DFT results

Ca2PdGe in No. 38 was studied in DFT-r2SCAN, where its Ca 3d contribution to N(EF) in states per eV per Ca atom equals 0.38, its Pd 4d contribution to N(EF) in states per eV per Pd atom equals 0.27, its Ge 4s contribution to N(EF) in states per eV per Ge atom equals 0.009 and its Ge 4p contribution to N(EF) in states per eV per Ge atom equals 0.82.